Simulation summary

At the DFT (PBEsol) level, AlB2PAs2 in Imm2 (+2.4% uniaxial strain along [010]) shows an energy relative to the unstrained cell of 5.732 meV/atom and a uniaxial stress, positive in tension of 4.871 GPa.

At the DFT-LDA level, Ag2HgPbSe2Te2 in Fmm2 shows a volume of 30.0 Å³/atom.

According to DFT-LDA, AuInTe4 in C2/m (+3% biaxial strain in the (001) plane) has a density of states within about 0.2 eV of the Fermi level of 0.579 states/eV per atom.

At the PET-MAD-S 1.6 (machine-learned potential) level, tetragonal F6MgRa2 in I4/mmm, tetragonal shows a volume of 16.6 Å³/atom.

According to DFT (PBEsol), monoclinic Al4As4Ga2NP in Cm, monoclinic (remark: doubtful: the gap is so narrow that the bands may be inverted) has a mean electron mass of 0.09 m_e.

At the PET-OMat-S+D3(BJ) (machine-learned potential) level, orthorhombic IrPS in Pmn2_1, orthorhombic shows an energy of formation of -0.82 eV/atom.

At the DFT (PBEsol) level, tetragonal AgNb2Ru in P4/mmm, tetragonal (in the unit cell of Nb2RuNi) shows a lowest optical phonon at the zone centre (negative if imaginary) of 168.2 cm⁻¹.

At the DFT (PBEsol) level, HfZr3CN3 in Pmm2 (remark: doubtful: the k-mesh, or the interpolation on it, may be too coarse) shows a density of states within about 0.2 eV of the Fermi level of 0.306 states/eV per atom.

According to r2SCAN meta-GGA, tetragonal Cu4Hg in I4/m, tetragonal (under uniaxial strain of -2% in the [110] direction) has a volume of 13.3 Å³/atom.

According to GFN1-xTB (tight binding), tetragonal As2In4NP in I-4, tetragonal has a lowest optical phonon at the zone centre (negative if imaginary) of 26.18 cm⁻¹.

According to r2SCAN meta-GGA, BaMg3La2 in P4/mmm has a volume of 34.7 Å³/atom.

According to DFT (PBEsol), tetragonal Br2Cl4Cs2Mn in I4/mmm, tetragonal has a volume of 30.0 Å³/atom.

At the DFT-LDA level, tetragonal CuHfPd2 in P4/mmm, tetragonal (remark: without LO-TO splitting) shows a top optical phonon of 208 cm-1.

According to HSE06 hybrid DFT, Sr3Ca3Ga4As8 in C2 has a mean distance from Ca to its 4 nearest neighbours of 3.058 Å and a mean distance from Sr to its 4 nearest neighbours of 3.094 Å.

According to DFT (PBEsol), monoclinic AsCa4Li2Na2P2Sb in Pm, monoclinic has a volume of 25.8 Å³/atom.

At the DFT (PBEsol) level, trigonal Na2O2Sr in P-3m1, trigonal shows a lattice constant a of 3.741 Å, a lattice constant c of 6.175 Å, a density of 3.674 g/cm³, a mean distance to the nearest neighbour of 2.377 Å and a mean distance from Na to its 7 nearest neighbours of 2.503 Å.

According to DFT (PBEsol), trigonal CuHgSe2 in P3m1, trigonal has a volume of 23.7 Å³/atom.

At the N12 level, orthorhombic ordered Ge1.5Si1.5C in Pmm2, orthorhombic (at 3 GPa) shows a volume of 15.0 Å³/atom.

According to PET-OMat-S (machine-learned potential), rhombohedral B2S6SnTi in R-3, rhombohedral (+1% isotropic strain within the (0001) plane) has a volume of 20.5 Å³/atom.

According to HSE06 hybrid DFT, tetragonal Ba4Bi2O in I4mm, tetragonal has a calculated band gap of 1.12 eV.

At the DFT (PBEsol) level, tetragonal Mo3Nb5 in P4/mmm, tetragonal (-2% isotropic strain within the (100) plane) shows a calculated band gap of 0.00 eV.

According to PET-OMAD-S (machine-learned potential), monoclinic AsBiTe3 in P2_1/m, monoclinic has a volume of 31.7 Å³/atom.

According to BEEF-vdW, In2PN in P3m1 has a volume of 21.2 Å³/atom.

At the DFT (PBEsol) level, hexagonal OSe5Ti6 in P-62m, hexagonal shows a bulk modulus of 139 GPa.